crystal, space group, functional, result
YRhGa3, Pm-3m, DFT (r2SCAN), 4p orbital population per Ga atom (occupied states) 2.0; occupied Ga 4p band center relative to the Fermi level -3.43 eV
V3Ir2Pt, P4/mmm, DFT (r2SCAN), 3d orbital population per V atom (occupied states) 3.9; occupied V 3d band center relative to the Fermi level -2.02 eV; 5d orbital population per Ir atom (occupied states) 7.9; occupied Ir 5d band center relative to the Fermi level -3.59 eV; 5d orbital population per Pt atom (occupied states) 8.9; occupied Pt 5d band center relative to the Fermi level -4.27 eV
Ba5PdN, C2/c, DFT (r2SCAN), 5p orbital population per Ba atom (occupied states) 6.0; occupied Ba 5p band center relative to the Fermi level -14.27 eV; 4d orbital population per Pd atom (occupied states) 9.7; occupied Pd 4d band center relative to the Fermi level -2.78 eV; 2p orbital population per N atom (occupied states) 4.7; occupied N 2p band center relative to the Fermi level -1.97 eV
Ca2MgPd3Sb4, P-4m2, DFT (r2SCAN), 4d orbital population per Pd atom (occupied states) 9.5; occupied Pd 4d band center relative to the Fermi level -3.20 eV; 5s orbital population per Sb atom (occupied states) 1.7; occupied Sb 5s band center relative to the Fermi level -9.61 eV; 5p orbital population per Sb atom (occupied states) 3.9; occupied Sb 5p band center relative to the Fermi level -3.21 eV
FeGeAsO, P4/nmm, r2SCAN+rVV10, 4s orbital population per As atom (occupied states) 1.7; occupied As 4s band center relative to the Fermi level -11.34 eV; 4p orbital population per As atom (occupied states) 3.2; occupied As 4p band center relative to the Fermi level -4.36 eV; 2p orbital population per O atom (occupied states) 5.2; occupied O 2p band center relative to the Fermi level -5.32 eV
Mg3Ru2RhSn3, P-62m, DFT (r2SCAN), 5p orbital population per Sn atom (occupied states) 3.0; occupied Sn 5p band center relative to the Fermi level -3.44 eV
Sr2ScNi9, R-3m, DFT (r2SCAN), 3d orbital population per Sc atom (occupied states) 1.8; occupied Sc 3d band center relative to the Fermi level -2.44 eV; 3d orbital population per Ni atom (occupied states) 8.9; occupied Ni 3d band center relative to the Fermi level -1.86 eV
Hg2MoO3(SeO3), Pbcm, DFT (r2SCAN), 2p orbital population per O atom (occupied states) 4.8; occupied O 2p band centre relative to the VBM -2.97 eV
BaIrV2O8, P-3, DFT (r2SCAN), 2p orbital population per O atom (occupied states) 4.8; occupied O 2p band centre relative to the VBM -3.81 eV
Nb3TeI7, P6_3mc, r2SCAN+rVV10, 4d orbital population per Nb atom (occupied states) 4.2; occupied Nb 4d band centre relative to the VBM -2.01 eV; 5s orbital population per Te atom (occupied states) 1.8; occupied Te 5s band centre relative to the VBM -10.78 eV; 5p orbital population per Te atom (occupied states) 4.1; occupied Te 5p band centre relative to the VBM -2.37 eV
K2La4Cu4S9, C2/m, DFT (r2SCAN), 3p orbital population per K atom (occupied states) 6.0; occupied K 3p band centre relative to the VBM -13.69 eV; 5d orbital population per La atom (occupied states) 1.8; 4f orbital population per La atom (occupied states) 0.2; occupied La 4f band centre relative to the VBM -1.78 eV; 3d orbital population per Cu atom (occupied states) 9.7
Sr2IrP, P21/m, r2SCAN+rVV10, 5d orbital population per Ir atom (occupied states) 8.6; occupied Ir 5d band center relative to the Fermi level -2.47 eV; 3p orbital population per P atom (occupied states) 4.3; occupied P 3p band center relative to the Fermi level -3.62 eV
ZrAl5, Cmmm, DFT (r2SCAN), 4d orbital population per Zr atom (occupied states) 3.5; occupied Zr 4d band center relative to the Fermi level -2.50 eV; 3p orbital population per Al atom (occupied states) 2.1; occupied Al 3p band center relative to the Fermi level -4.15 eV
Y2Pt9Cu, P4/mmm, DFT (r2SCAN), 4d orbital population per Y atom (occupied states) 2.2; occupied Y 4d band center relative to the Fermi level -3.45 eV; 5d orbital population per Pt atom (occupied states) 9.0; occupied Pt 5d band center relative to the Fermi level -3.16 eV; 3d orbital population per Cu atom (occupied states) 9.8; occupied Cu 3d band center relative to the Fermi level -2.02 eV
EuMn7O12, Im-3, r2SCAN+U, 5d orbital population per Eu atom (occupied states) 1.0; occupied Eu 5d band center relative to the Fermi level -4.78 eV; 4f orbital population per Eu atom (occupied states) 6.6; occupied Eu 4f band center relative to the Fermi level -0.76 eV; 3d orbital population per Mn atom (occupied states) 4.9; occupied Mn 3d band center relative to the Fermi level -4.73 eV
AgMnSnS4, Imma, DFT (r2SCAN), 4d orbital population per Ag atom (occupied states) 9.8; occupied Ag 4d band centre relative to the VBM -3.43 eV; 3d orbital population per Mn atom (occupied states) 5.2; occupied Mn 3d band centre relative to the VBM -3.33 eV; 5s orbital population per Sn atom (occupied states) 1.2; occupied Sn 5s band centre relative to the VBM -8.49 eV